Crystal  Symmetry  Case  Method  Remark  Result
amorphous Ga-Zn mixed oxide with a molar Ga-to-Zn ratio of 2:1  -  Ga atom (bonded to 4 O; 3.52 Å from the defect) at an O vacancy holding one H (charge -1; as H on metal; the missing O was bonded to 3 Ga; nearest metals Ga at 1.7 Å, Ga at 1.8 Å, Ga at 2.2 Å, Zn at 2.9 Å and Ga at 3.1 Å)  HSE06 on r2SCAN geometries  such values missed their lab check; a learned potential made the glass; metals trap two of the electrons  gallium-71 quadrupolar coupling C_Q 14.4 MHz
reaction Ti(CH3CH(CH3)O)4* → Ti(CH3CH(CH3)O)3(CH3C(CH3)O)* + H* on Si-terminated C54-TiSi2(111) precovered with 17.6 Ti per nm²  -  supercell area of 1.82 nm²  r2SCAN+rVV10//rev-vdW-DF2  the same calculation in rev-vdW-DF2 missed its lab check on clean surfaces' barriers; may include the slab's own magnetism; an adsorbed state may be short-lived; the surface itself rearranges; only an estimate, as no saddle converged  activation barrier relative to the adsorbed reactant 0.49 eV
elementary step SiBr<sub>2</sub>I<sub>2</sub>* + * → SiBrI<sub>2</sub>* + Br* on Mo<sub>5</sub>Si<sub>3</sub>(110) with Si termination  -  -  r2SCAN+rVV10//rev-vdW-DF2  the same calculation in rev-vdW-DF2 missed its lab check; a much lower path may exist; DFT didn't follow the whole path  activation barrier relative to the adsorbed reactant 1.76 eV; transition-state energy relative to the gas-phase reactant -0.65 eV
4H-silicon carbide  -  Pd incorporated on the C sublattice, 4H, hexagonal C site, charge state +2  PBEsol (partly with r2SCAN force constants) + T-matrix  not checked against measurements; the defect's scattering is probably a little low; a charged defect's resonance can depend on the cell's size; from a small supercell, whose images affect the defect strongly  lowest resonant phonon-scattering frequency, sharp or broad, from the scattering phase shifts 1.9 THz
hexagonal rhenium  P6<sub>3</sub>/mmc  Sb diffusion via vacancies, substitutional on the Re site, paired with V_Re  RPBE on r2SCAN geometries  not checked against measurements  activation energy for migration in the [001] direction 1.97 eV; upper bound on the migration barrier for three-dimensional diffusion 2.01 eV; highest transition-state energy among the impurity hops, referenced to the ground-state impurity–vacancy complex 0.90 eV; E<sub>b</sub>(solute–vacancy), with E<sub>b</sub> > 0 for attraction 0.63 eV
monoclinic gallium(III) oxide  -  Li-Ca pair (Li<sub>Ga</sub>–Ca<sub>Ga</sub>), charge -2, spin 1/2, on the Ga site with 4 O at a mean 1.84 Å and the Ga site with 6 O at a mean 2.00 Å, about C1 symmetry, nucleus: Ga with 6 O at 1.84 to 2.12 Å, 4.14 Å from the atom with the most spin  DD-PBE0 on HSE06 geometries  the isotropic part lacks core polarization  Fermi contact term for ⁶⁹Ga -6.31 MHz; b(⁶⁹Ga) (axial hf term, A∥ = a + 2b) 0.50 MHz
gas-phase dissociative ionization e⁻ + Zr(vinyl)(NMe2)3 → Zr(NMe2)3⁺ + C2H3 + 2 e⁻  -  -  B2GP-PLYP-D3(BJ)//ωB97X-D3(BJ)  not checked against measurements  0 K thermochemical limit for the reaction 8.71 eV
single O atom adsorbed on Pd(100)  -  -  RPBE  not checked against measurements; the slab's magnetism may be an artefact  adsorption energy relative to the free atom (negative = bound) -3.741 eV
α-cristobalite SiO<sub>2</sub>(101) with 4.9 Q³ silanols/nm²  -  C atom (in CH5InN; bonded to 3 H and In) of the adsorbed product of the step O-InMe2* + NH3 → O-InMe(NH2)* + CH4 (earlier: InMe3 binds at O-H and loses Me as CH4), at a coverage of 0.61/nm²  r2SCAN on r2SCAN+rVV10 geometries  the product may have lower forms  ground-state q<sub>Bader</sub>(C) -0.32 e; final-state Bader charge of C, including the core-hole charge -1.18 e; adsorbate's uptake of Bader electrons in response to core ionisation (overstates the charge transfer) 0.14
the reaction Rh(acac)3* → Rh(CH3C(O)CHC(CH2)O)(acac)2* + H* on Rh(211) precovered with 5.6 CO per nm²  -  1.78 nm² cell, acac: acetylacetonate  harmonic transition-state theory on r2SCAN+rVV10//rev-vdW-DF2  the same calculation in rev-vdW-DF2 missed its lab check on clean surfaces' barriers; any barrier to entering the layer is left out; the slab's lower magnetic state isn't used; may be too fast, as any rise to the separated fragments isn't counted  log10 of the reactive sticking coefficient at 300 °C, neglecting site blocking by the layer 0.0
germanium  Fd-3m  ordered substitutional alloy with Ti occupying 1/16 of the Ge sites, charge-neutral Ge<sub>15</sub>Ti cell with F-43m symmetry, sheared on the (111) plane in the [11-2] direction, remaining stresses relaxed to zero  RPBE  -  τ<sub>true</sub>(γ = 1.4%) 0.37 GPa; τ<sub>true</sub>(γ = 3.5%) 0.92 GPa; τ<sub>true</sub>(γ = 7%) 1.78 GPa; τ<sub>true</sub>(γ = 10.5%) 2.53 GPa; τ<sub>true</sub>(γ = 14%) 3.12 GPa; τ<sub>true</sub>(γ = 17.5%) 3.53 GPa
reaction Ru(PhEt)(chd)* + O* → Ru(chd)* + cyclo[C(CH2CH3)CH(O)CHCHCHCH]* on Ru(10-15) precovered with 5.9 O per nm²  -  1.69 nm² cell, PhEt: ethylbenzene, chd: 1,3-cyclohexadiene  RPBE//rev-vdW-DF2  the layer rearranges into a higher form than its reference, and a lower one may exist; the search may have missed a lower arrangement of the layer; the clean surface's value is doubtful; the barrier may be too low, as DFT didn't follow the whole path; the clean surface was searched harder than the layer; only an estimate, as no saddle converged; the clean surface's cell may differ in width  transition-state energy relative to that on the clean surface, both referenced to the gas phase 2.31 eV